Simulation summary

Ni-Al compound NiAl [Pm-3m, cubic], substitutional copper on the aluminum site (Cu_{Al}) | PBEsol (remark: not checked against measurements) | relative formation energy of Cu (most stable site = 0) under extreme Ni-rich conditions, at which a native defect forms at no energy cost 0.00 eV | relative formation energy of Cu (most stable site = 0) under extreme Al-rich conditions, at which a native defect forms at no energy cost 1.24 eV | ΔE_f relative to the most stable Cu site (midpoint chemical potentials) 0.24 eV
TaSi2 (tantalum silicide) [P6222, hexagonal], substitutional copper on the silicon site (Cu_{Si}) | PBEsol (remark: not checked against measurements) | relative formation energy of Cu (most stable site = 0) under extreme Ta-rich conditions, at which a native defect forms at no energy cost 0.00 eV | relative formation energy of Cu (most stable site = 0) under extreme Si-rich conditions, at which a native defect forms at no energy cost 1.87 eV | ΔE_f relative to the most stable Cu site (midpoint chemical potentials) 0.00 eV
Mo3Al [Pm-3n], Cu on Mo's site | RPBE (remark: not checked against measurements) | relative formation energy of Cu (most stable site = 0) under extreme Mo-rich conditions, at which a native defect forms at no energy cost 2.05 eV | relative formation energy of Cu (most stable site = 0) under extreme Al-rich conditions, at which a native defect forms at no energy cost 0.00 eV | ΔE_f relative to the most stable Cu site (midpoint chemical potentials) 0.79 eV
ZrSi2 (zirconium silicide) [Cmcm, orthorhombic], substitutional copper on the silicon site (Cu_{Si}), Si 4c site with nearest-neighbor Si at 2.60 Å | r2SCAN (remark: not checked against measurements) | relative formation energy of Cu (most stable site = 0) under extreme Zr-rich conditions, at which a native defect forms at no energy cost 0.12 eV | relative formation energy of Cu (most stable site = 0) under extreme Si-rich conditions, at which a native defect forms at no energy cost 0.81 eV | ΔE_f relative to the most stable Cu site (midpoint chemical potentials) 0.12 eV
NbSi2 (niobium silicide) [P6222, hexagonal], substitutional copper on the silicon site (Cu_{Si}) | r2SCAN (remark: not checked against measurements) | relative formation energy of Cu (most stable site = 0) under extreme Nb-rich conditions, at which a native defect forms at no energy cost 0.00 eV | relative formation energy of Cu (most stable site = 0) under extreme Si-rich conditions, at which a native defect forms at no energy cost 2.43 eV | ΔE_f relative to the most stable Cu site (midpoint chemical potentials) 0.00 eV
Ni2Al3 [P-3m1], Cu on Al's site, the 1a Al site | PBEsol (remark: not checked against measurements) | relative formation energy of Cu (most stable site = 0) under extreme Ni-rich conditions, at which a native defect forms at no energy cost 0.93 eV | relative formation energy of Cu (most stable site = 0) under extreme Al-rich conditions, at which a native defect forms at no energy cost 2.33 eV | ΔE_f relative to the most stable Cu site (midpoint chemical potentials) 1.56 eV
VSi2 (vanadium silicide) [P6222, hexagonal], substitutional copper on the silicon site (Cu_{Si}) | r2SCAN (remark: not checked against measurements) | relative formation energy of Cu (most stable site = 0) under extreme V-rich conditions, at which a native defect forms at no energy cost 0.00 eV | relative formation energy of Cu (most stable site = 0) under extreme Si-rich conditions, at which a native defect forms at no energy cost 2.47 eV | ΔE_f relative to the most stable Cu site (midpoint chemical potentials) 0.00 eV
Al3Ti [I4/mmm], Cu on Ti's site, D022 structure | RPBE (remark: not checked against measurements) | relative formation energy of Cu (most stable site = 0) under extreme Al-rich conditions, at which a native defect forms at no energy cost 0.00 eV | relative formation energy of Cu (most stable site = 0) under extreme Ti-rich conditions, at which a native defect forms at no energy cost 1.43 eV | ΔE_f relative to the most stable Cu site (midpoint chemical potentials) 0.23 eV
MoSi2 (molybdenum silicide) [I4/mmm, tetragonal], substitutional copper on the molybdenum site (Cu_{Mo}) | PBEsol (remark: not checked against measurements) | relative formation energy of Cu (most stable site = 0) under extreme Mo-rich conditions, at which a native defect forms at no energy cost 5.47 eV | relative formation energy of Cu (most stable site = 0) under extreme Si-rich conditions, at which a native defect forms at no energy cost 0.00 eV | ΔE_f relative to the most stable Cu site (midpoint chemical potentials) 1.15 eV
NiSi2 (nickel silicide) [Fm-3m, cubic], copper at an interstitial site (Cu_{i}) | RPBE (remark: not checked against measurements; the real crystal may never be dilute in its defects) | relative formation energy of Cu (most stable site = 0) under extreme Ni-rich conditions, at which a native defect forms at no energy cost 2.50 eV | relative formation energy of Cu (most stable site = 0) under extreme Si-rich conditions, at which a native defect forms at no energy cost 2.38 eV | ΔE_f relative to the most stable Cu site (midpoint chemical potentials) 2.17 eV
RhAl [Pm-3m], Cu on Rh's site | PBEsol (remark: not checked against measurements) | relative formation energy of Cu (most stable site = 0) under extreme Rh-rich conditions, at which a native defect forms at no energy cost 2.76 eV | relative formation energy of Cu (most stable site = 0) under extreme Al-rich conditions, at which a native defect forms at no energy cost 0.00 eV | ΔE_f relative to the most stable Cu site (midpoint chemical potentials) 0.92 eV
Al3Nb [I4/mmm], Cu on Al's site, the 2b Al site, D022 structure | RPBE (remark: not checked against measurements) | relative formation energy of Cu (most stable site = 0) under extreme Al-rich conditions, at which a native defect forms at no energy cost 1.18 eV | relative formation energy of Cu (most stable site = 0) under extreme Nb-rich conditions, at which a native defect forms at no energy cost 0.19 eV | ΔE_f relative to the most stable Cu site (midpoint chemical potentials) 0.19 eV